First-principles data

ordered Ga0.125Al0.875N (No. 8) by r2SCAN => static dielectric constant ε0 8.4